{"formula": "a Ge dangling bond (backed by two Si and one Ge) near the interface of SiO2 on relaxed Si0.25Ge0.75(001)", "case": "1.4 Å into the Si0.25Ge0.75 from interface 1", "xc": "HSE06", "remark": "one site in one model; this method failed its lab check on Si and SiC", "transition level above valence band of Si0.25Ge0.75 (0/-1) [eV]": 0.51, "transition level below conduction band of Si0.25Ge0.75 (0/-1) [eV]": 0.32, "transition level above valence band of amorphous SiO2 (0/-1) [eV]": 4.87, "transition level below conduction band of amorphous SiO2 (0/-1) [eV]": 2.61}